DFT results

When RhNi3 (space group Pm-3m) is calculated with PBEsol, the orbital moment of the most magnetic element is 0.045 μB.
We ran PBEsol on AgCuAlInTe4 (space group I-4) and found that its bulk modulus is 51 GPa.
When KAuCdS2 (space group P2/c) is calculated with PBEsol, the transverse speed of sound in a polycrystal is 1.312 km/s and the elastic Debye temperature is 149.0 K.
When NbTa4Mo4 (space group Imm2) is calculated with PBEsol, the longitudinal speed of sound in a polycrystal is 5.121 km/s, the transverse speed of sound in a polycrystal is 2.559 km/s and the elastic Debye temperature is 336.0 K.